* Fdd2 Ba3P4(110) on I-42d CdSnAs2(100): r2SCAN+rVV10 with HSE06 band edges valence band discontinuity ΔE_v (positive if higher in Ba₃P₄) -0.168 eV, conduction band discontinuity ΔE_c (positive if higher in Ba₃P₄) 0.712 eV
* Al₀.₆₈₇₅Ga₀.₃₁₂₅As/GaAs heterojunction (substrate: Al₀.₆₈₇₅Ga₀.₃₁₂₅As(001)): HSE06+SOC conduction band discontinuity ΔE_c (positive if higher in GaAs) -0.276 eV, valence band discontinuity ΔE_v (positive if higher in Al₀.₆₈₇₅Ga₀.₃₁₂₅As) -0.411 eV, theoretical energy gap of Al₀.₆₈₇₅Ga₀.₃₁₂₅As 1.97 eV, theoretical energy gap of GaAs 1.28 eV
* Pm-3m Ni3Ge(110) on P2/c YTaO4(001): r2SCAN+rVV10 (remark: this method failed a lab check: work of separation) ideal work of separation 1.58 J m-2
* film of Ti₂GaC(0001) (P6₃/mmc) on MoS₂(0001) (P6₃/mmc), fit 2: r2SCAN+rVV10 minimum interfacial distance 2.41 Å, interface dipole barrier -0.301 eV
* Fm-3m Au(111) on R-3m RbLuO2(10-14), fit 2: r2SCAN+rVV10 (remark: this method failed a lab check: work of separation) ideal work of separation 0.764 J m-2
* I41/amd TaBO4(110) on C2/m Al2O3(100): r2SCAN+rVV10 with HSE06 band edges valence band discontinuity ΔE_v (positive if higher in TaBO₄) -1.09 eV, conduction band discontinuity ΔE_c (positive if higher in TaBO₄) -2.44 eV
* film of ZrN(100) (Fm3̄m) on CoSi₂(111) (Fm3̄m): r2SCAN+rVV10 ideal work of separation 2.44 J m-2, minimum interfacial distance 1.95 Å, Φ(ZrN) − Φ(CoSi₂) -3.00 eV
* film of SrGa₄(103) (I4/mmm) on Cu(111) (Fm3̄m), fit 2: r2SCAN+rVV10 ideal work of separation 2.18 J m-2, minimum interfacial distance 2.34 Å, Φ(SrGa₄) − Φ(Cu) -0.908 eV